Calculations on Pd substituting for Ni (site 2 of 3) in Ni3Cu3Al2 [P-4m2] (1 in 12) with r²SCAN yield a DOS within ~0.4 eV of E<sub>F</sub> of 0.359 states/eV per atom.

With LDA, we obtain for rhombohedral NiSnSb<sub>2</sub> [R3m, no. 160] a DOS within ~0.2 eV of E<sub>F</sub> of 0.614 states/eV per atom and an average Fermi velocity of 5.809 10⁵ m/s.